compound	space group	system	functional	result
Cd3Hg2Te5	I-4m2	-	PET-OMAD-S (machine-learned potential)	volume per atom 34.4 Å³/atom
ZnLiRbSe2	I-4m2	-	DD-RSH-CAM	calculated bandgap energy 3.72 eV
AgCuTl2Se4	I-42m	-	TASK	near-Fermi-level density of states (DOS, window half-width ≈ 0.4 eV) 0.185 states/eV per atom
Ca2SrSe3	P-3m1	on the lattice of SrCa2S3	DD-RSH-CAM	calculated bandgap energy 3.10 eV